Calculations on the gas-phase dissociative ionization e⁻ + BCl2(dmp) → BCl2⁺ + dmp + 2 e⁻ (dmp: 3-dimethylaminopropyl) with ωB97M-V//ωB97X-D3(BJ) (remark: not checked against measurements) yield a thermochemical threshold at 0 K of 12.71 eV. Calculations on the gas-phase dissociative ionization e⁻ + SiMe3Cl → SiMe3 + Cl⁺ + 2 e⁻ with ωB97M-V//ωB97X-D3(BJ) (remark: not checked against measurements) yield a thermochemical threshold at 0 K of 18.14 eV. With B2GP-PLYP-D3(BJ)//ωB97X-D3(BJ), we obtain for the gas-phase ion-pair formation e⁻ + SiCl2(SMe) → SiCl2⁺ + SMe⁻ + e⁻ (remark: not checked against measurements) a thermochemical threshold at 0 K of 9.73 eV. Calculations on the gas-phase dissociative ionization e⁻ + SiCl2(thf) → SiCl(thf) + Cl⁺ + 2 e⁻ (thf: tetrahydrofuran) with r2SCAN-D4//ωB97X-D3(BJ) (remark: not checked against measurements) yield a thermochemical threshold at 0 K of 17.42 eV. Calculations on the gas-phase reaction e + GeCl2(PH3) → GeCl(PH3) + Cl⁺ + 2e with B2GP-PLYP-D3(BJ)//ωB97X-D3(BJ) (remark: not checked against measurements) yield a thermochemical threshold at 0 K of 16.78 eV. With ωB97M-V//ωB97X-D3(BJ), we obtain for gas-phase negative ion formation via e⁻ + TiF2Cl2 → TiF2Cl⁻ + Cl (remark: not checked against measurements; a ground state's spin is unsure) a thermochemical threshold at 0 K of 2.31 eV. Calculations on the gas-phase dissociative electron attachment e⁻ + InH3(NCMe) → InH2(NCMe) + H⁻ (NCMe: acetonitrile) with PBE0-D3(BJ)//ωB97X-D3(BJ) (remark: not checked against measurements) yield a thermochemical threshold at 0 K of 2.42 eV. Calculations on the gas-phase dissociative electron attachment e⁻ + Pd(allyl)F → Pd(allyl)⁻ (rearranged) + F with B2GP-PLYP-D3(BJ)//ωB97X-D3(BJ) (remark: not checked against measurements) yield a thermochemical threshold at 0 K of 3.46 eV.